According to PBEsol, YNiSb (F-43m) (element: Y) (remark: with PBEsol standing in) has a mean shielding of ⁸⁹Y of 1241 ppm.